Calculations on a bilayer of H-WSeTe (Se-W-Te from the bottom) in AbA CbC stacking (sites lettered from the bottom, anions in capitals) with LDA (remark: not checked against measurements) yield an energy relative to AbA BaB stacking of 49.28 meV per unit cell, a d_int (distance between the layers' facing atomic planes) of 3.395 Å, an electrostatic potential difference (vacuum above minus vacuum below) of 1185.3 mV, an interlayer shear frequency ω_S in the rigid-layer model of 8.0 cm⁻¹ and an ω_LBM (rigid layers) of 20.2 cm⁻¹.
With PBEsol on r²SCAN geometries, we obtain for Al on Ir's site at the top of the slip by 1/6[11-2] on (111) in Ir (Fm-3m) (remark: not checked against measurements) a segregation energy on the site near the fault that is lowest in r2SCAN but not in this method, negative if bound of -0.084 eV.
With r²SCAN+rVV10, we obtain for the reaction O-H* + Ti(NMe2)4 → O-Ti(NMe2)3* + HNMe2 (first ligand exchange) on 4H-SiC(0001) with every top Si atom capped by one OH (0.98 nm² supercell) (remark: on the hexagonally stacked one of this polytype's two terraces) a new Ti-O bond length in the product of 1.87 Å.
Calculations on P migration by the interstitial mechanism in RuO2 (P42/mnm) (in the slowest direction, along [001]) with RPBE + harmonic transition-state theory on rescaled r²SCAN geometries and vibrations (remark: not checked against measurements; run without spin, though r2SCAN would give the crystal moments; one saddle of the network is mostly a move of host atoms, with an assumed prefactor; a lower path may have been missed; most of the impurity would be trapped at vacancies, so a measured diffusivity would be lower) yield a log10 of the diffusion coefficient in m²/s at 100 °C of -31.0, a log10 of the diffusion coefficient in m²/s at 400 °C of -20.4, a log10 of the diffusion coefficient in m²/s at 800 °C of -15.5, an apparent activation energy of the diffusion coefficient at 400 °C of 1.76 eV and a log₁₀[D₀/(m² s⁻¹)] at 400 °C of -7.3.
Calculations on interstitial Ta in corundum (Al₂O₃) (charge 0, spin 1/2, about C1 symmetry, nucleus: O with 4 Al at 1.85 to 2.09 Å, 3.16 Å from the atom with the most spin) with DD-PBE0 on HSE06 geometries yield a ¹⁷O isotropic hyperfine coupling constant of -23.1 MHz, an anisotropic ¹⁷O hyperfine coupling constant b (A∥ = a + 2b) of -2.31 MHz, a ¹⁷O quadrupole coupling constant of 2.65 MHz and a local spin population from Voronoi analysis of 0.029 electrons.
With r²SCAN ΔSCF on r²SCAN+rVV10 geometries, we obtain for a surface Sn atom (bonded to 5 O, and to O of the adsorbate; 1.9 Å below the adsorbate-free surface's top heavy atom) beside the adsorbed product of the step OH* + AcOH → OAc* + H2O on rutile SnO₂(110) hydroxylated to 4.7 terminal OH and 4.7 bridging OH per nm² (surface concentration Γ = 0.78 nm⁻²) (remark: its lab check passed, but had no case like this; the product may have lower forms) a XPS chemical shift of Sn 3d5/2 from the substrate component of 0.24 eV, a ΔBE_initial(Sn 3d5/2) vs. substrate peak of 0.11 eV and a ΔBE_final(Sn 3d5/2) vs. substrate peak of 0.13 eV.
With HSE06, we obtain for a substitutional Al impurity at the Si site in zircon (ZrSiO₄) (μ_tot(q = 0) = 1 μB, μ_tot(q = -1) = 0 μB) (remark: the same atoms are lower as another defect) a (0/1-) thermodynamic transition level above the valence band edge of 0.62 eV and a (0/1-) thermodynamic transition level below the conduction band edge of 5.84 eV.
With r²SCAN-D4//ωB97X-D3(BJ), we obtain for the gas-phase dissociative electron attachment e⁻ + RhCp(CO)(thf) → Rh(CO)(thf) + Cp⁻ (thf: tetrahydrofuran) (remark: not checked against measurements) a 0 K thermochemical threshold energy of 1.22 eV.
With r²SCAN+rVV10, we obtain for the band of the antisymmetric C-H stretch of CH3 bonded to O (mixed with the symmetric C-H stretch of CH3 bonded to C; 2 modes per cell) at the reacting site after the step Si-H* + Hf(MeCp)2Me(OMe) → Si-Hf(MeCp)2(OMe)* + CH4 on H/Si(100)-(2×1) at 1 ML coverage (one H on each dimerized Si) (1.2 nm² surface cell) (remark: not checked against measurements; the product may have lower forms) an integrated IR absorption intensity per cell, polarised along the surface normal of 9.1 km/mol.
With r²SCAN, we obtain for an O atom (bonded to 4 Zn at 1.98 to 2.01 Å) in amorphous Ga-Zn mixed oxide with a molar Ga-to-Zn ratio of 1:5 (defect-free, melt-quenched sample 6) (remark: such values missed their lab check; a learned potential made the glass) a nuclear quadrupole coupling constant C_Q of ¹⁷O of -1.82 MHz and an asymmetry η_Q of the quadrupole coupling tensor of 0.79.
Calculations on the etch step (*O)Si(OH)3 + H2O(g) → *OH + Si(OH)4(g) (H2O breaking the last Si-O back bond; once the site has reacted with 2 H2O) on α-quartz SiO2(10-10) with 7.6 vicinal silanols per nm² (1.31 nm² cell) with transition-state theory on r²SCAN+rVV10 (remark: this method missed its lab check on barriers; the products lie above the transition state) yield a decadic logarithm of the barrier-crossing frequency per vacant site in s⁻¹ from the gas at 1 Torr and 250 °C of -3.9, a decadic logarithm of the barrier-crossing frequency per vacant site in s⁻¹ from the gas at 1 Torr and 600 °C of -1.4, a log10 of the rate constant in s⁻¹ for reaction from the adsorbed state at 25 °C of -9.7, a log10 of the rate constant in s⁻¹ for reaction from the adsorbed state at 250 °C of 0.2 and a log10 of the rate constant in s⁻¹ for reaction from the adsorbed state at 600 °C of 5.5.
Calculations on the elementary step *NO → *N + *O on the Al-terminated (10-11) surface of Ni₂Al₃ with harmonic transition-state theory on r²SCAN+rVV10//rev-vdW-DF2 (remark: the same calculation in rev-vdW-DF2 missed its lab check on barriers) yield a log10 of the rate constant of the forward reaction in s⁻¹ at 200 °C of 12.3, a log10 of the rate constant of the forward reaction in s⁻¹ at 300 °C of 12.4, a log10 of the rate constant of the forward reaction in s⁻¹ at 400 °C of 12.5 and a log10 of the reverse rate constant in s⁻¹ at 300 °C, per site at unit coverages of -20.5.
Calculations on the bound vacancy–fluorine pair in cubic Au (Fm-3m) (fluorine uptake from HF with H₂ evolution, at a site bordered by 12 Au, counting the cost of creating the vacancy) with r²SCAN (remark: not checked against measurements) yield a solution energy without ZPE correction of 1.70 eV.
Calculations on a (111) BaTiO₃/BaZrO₃ perovskite SL (1 and 1 cation planes in turn, stress-free, space group Fm-3m, pseudocubic axes a ≤ b ≤ c) with PBEsol on r²SCAN+rVV10 geometries (remark: this method missed its lab check) yield an electronic dielectric constant along a of 5.68, an electronic dielectric constant ε_∞ along b of 5.68 and an ε_∞ (E ∥ c) of 5.68.
With r²SCAN, we obtain for a substitutional Be impurity at the Al site in cubic Mo₃Al (Pm-3n) a Bader charge on Be of 0.71 e, a Be magnetic moment of 0 μB, a V_rel of -4.5 Å3 and a closest Be-Mo contact of 2.72 Å.
With HISS, we obtain for O_i near the interfaces of the Hf₀.₅Zr₀.₅O₂/SiO₂/Si(001) stack (0.9 Å into the amorphous SiO2 from interface 1, the upper (001) face of Si against SiO2, bonded to 2 Si at charge +1, bonded to 2 Si at charge -2, Fermi level at the VBM of Si, against O2 molecules) (remark: one site in one model; its rebonding leaves an atom further out short of a bond; the defect moves or rebonds away from this site; not converged with the cell's size; not checked against measurements) an E^f (q = +1) of -1.42 eV, an E^f (q = 0) of -1.16 eV and an E^f (q = -1) of -0.27 eV.
With r²SCAN, we obtain for the fcc Cu Σ27(115)[1-10] symmetric tilt grain boundary with a solute Zn atom (solute swapped for a Cu atom 1.4 Å from the plane of the boundary, one per 1.00 nm² of boundary area) (remark: this method missed its lab check) an E_seg vs. substitutional solute in bulk Cu (E_seg < 0: segregation favored) of 0.01 eV.
Calculations on a substitutional S impurity at the O site complexed with a substitutional Zn impurity at the Ga site in beta-Ga₂O₃ (C2/m) (charge 0, spin 1/2, on the Ga site with 4 O at a mean 1.84 Å and the O site with 3 Ga at a mean 1.91 Å, about Cs symmetry, nucleus: O with 4 Ga at 1.88 to 2.10 Å, 2.96 Å from the atom with the most spin, mean of 2 alike) with r²SCAN on HSE06 geometries (remark: this charge is never the stable one) yield a ¹⁷O quadrupole coupling constant of -2.54 MHz and a local spin population from Voronoi analysis of 0.023 electrons.
Calculations on an O atom (bonded to 2 In and 1 Ga; 2.86 Å from the defect) at an O vacancy (charge +2; the missing O was bonded to 3 In and 1 Ga; nearest metals Ga at 2.2 Å, In at 2.3 Å, In at 2.8 Å and Ga at 3.9 Å) in amorphous mixed oxide of indium, gallium and zinc in the atomic proportions 10:1:1 with r²SCAN (remark: such values missed their lab check; a learned potential made the glass; includes a lasting rearrangement of the glass) yield a nuclear quadrupole coupling constant C_Q of ¹⁷O of 3.10 MHz and an asymmetry η_Q of the quadrupole coupling tensor of 0.40.
Calculations on a Ga atom (bonded to 4 O; 2.41 Å from the defect) at interstitial H (charge +1; as a hydroxyl; nearest metals Ga at 2.2 Å, Ga at 2.4 Å, Ga at 2.6 Å, Ga at 3.1 Å and Zn at 3.3 Å) in amorphous Ga-Zn mixed oxide with a molar Ga-to-Zn ratio of 2:1 with r²SCAN (remark: not checked against measurements; a learned potential made the glass; without the cell's charged background, about 0.2 eV higher per unit of positive charge; with the core hole its sign may differ) yield an initial-state Ga 1s core-level shift (CLS) from the mean Ga binding energy in the defect-free film of 0.05 eV and a change in the atom's initial-state Ga 1s binding energy on introducing the defect of 0.11 eV.
With TASK on r²SCAN geometries, we obtain for hexagonal ZnO (P63mc) with Re substituting for 2.78% of the Zn atoms (1.2×10²¹ cm⁻³) (dopants neutral and periodically arranged, cell fixed at undoped r2SCAN, Wyckoff site symmetry 1, no SOC) (remark: not checked against measurements; another form is close in energy, and other methods may prefer it) a calculated mean position of the lowest impurity band in the majority spin channel within the gap above E_VBM of 0.27 eV, a calculated bottom of the lowest majority-spin impurity band in the gap, above the valence band edge of 0.25 eV, a calculated majority-spin lowest impurity band in the gap, top above the valence band maximum of 0.29 eV, an electron occupancy of the lowest spin-up (majority) impurity band in the gap of 100 %, a share on Re of the lowest majority-spin impurity band in the gap of 60 % and a weight on atoms neighboring Re of the lowest majority-spin impurity band in the band gap of 19 %.
With HSE06, we obtain for a Ga dangling bond with three N back-bonds plus an added F atom near the interface between Si₃N₄ and GaN(1-100) (0.6 angstroms inside the GaN from interface 1) (remark: one site in one model; the passivant also bonds to other atoms) a net spin magnetic moment in charge state 0 of 0.00 μB, a length of the shortest bond formed by the F atom, with Ga, charge state 0 of 1.846 Å and an intrinsic atomic orbital (IAO) partial charge of F in charge state 0 of -0.49 e.
With r²SCAN+rVV10, we obtain for adsorbed magnesocene on an adsorbate-free Ti(0001) surface (non-dissociative adsorption, θ = 0.84 nm⁻²) (remark: the slab's magnetism is unchecked; the slab's magnetism is probably much exaggerated; at best metastable, as a reacted form is lower in r2SCAN+rVV10) a minimum C-Ti distance between adsorbate C and surface Ti of 2.08 Å, a largest-magnitude change in C-C bond length on adsorption (signed) of 0.142 Å, a largest Δd(Mg-C) on adsorption of -0.042 Å and a largest Δd(C-H) on adsorption of 0.025 Å.
With r²SCAN on HSE06 geometries, we obtain for Ta on Hf's site in HfZrO4 (Pc) (polar orthorhombic phase, Hf and Zr in alternate (001) planes, charge -2, spin 1/2, about C1 symmetry, nucleus: O with 1 Ta at 2.14 Å, 2 Zr at 2.19 to 2.23 Å and 1 Hf at 2.24 Å, 2.14 Å from the atom with the most spin) (remark: this charge is never the stable one; in a test radical the isotropic part was over 25% off the all-electron value) a ¹⁷O isotropic hyperfine coupling constant of -1.88 MHz and an anisotropic ¹⁷O hyperfine coupling constant b (A∥ = a + 2b) of -2.78 MHz.